Formula  Space group  Theory  Mean atomic volume [Å^3/atom]
O6PbSrTiZr  Pm  SevenNet-l3i5 (machine-learned potential)  14